DFT results

With r2SCAN+SOC, we obtain for the Pt-Pd-Zn compound PtPd2Zn (Pmmm, #47) (lattice parameters set to PtPd2Al values) a density of states within about 0.4 eV of the Fermi level of 0.790 states/eV per atom.

Calculations on ScCoIr2B2 (scandium cobalt iridium boride) (Cccm, #66) (biaxially strained by +2% in the (010) plane) with r2SCAN+SOC yield a density of states within about 0.4 eV of the Fermi level of 0.429 states/eV per atom, an energy relative to the unstrained cell of 12.90 meV/atom and a mean in-plane stress, positive in tension of 8.417 GPa.

With HSE12s, we obtain for the Mg-La-Sc-Pt compound MgLaSc2Pt2 (C2/m, #12) a density of states within about 0.4 eV of the Fermi level of 0.640 states/eV per atom.

With DFT (PBEsol), we obtain for the Mn-Mo-Co compound MnMoCo2 (P4/mmm, #123) a density of states within about 0.4 eV of the Fermi level of 0.876 states/eV per atom, a spin polarisation near the Fermi level of 0.69 %, a highest zone-centre vibration of the computed cell of 283.9 cm⁻¹, a largest spin moment on one atom of 1.419 μB and an energy of mixing from MoCo and MnCo in the P4/mmm structure of -43.28 meV/atom.

Calculations on the Ba-Cd-Au-Ag compound BaCdAu2Ag (F222, #22) with r2SCAN meta-GGA yield a density of states within about 0.4 eV of the Fermi level of 0.398 states/eV per atom.

With MS1, we obtain for Y6Zn3AlGa2 (Immm) (+3.6% uniaxial strain along [001]) a density of states within about 0.4 eV of the Fermi level of 0.603 states/eV per atom.

With AM05, we obtain for the Sc-Ir-Rh-Al compound ScIrRhAl (I-4m2, #119) a density of states within about 0.4 eV of the Fermi level of 0.231 states/eV per atom.

Calculations on the Pd-Pt-Sn compound PdPt3Sn4 (Pm, #6) with rMS-RPBEl yield a density of states within about 0.4 eV of the Fermi level of 0.264 states/eV per atom and an energy of mixing from PdSn and PtSn in the Pnma structure of -8.499 meV/atom.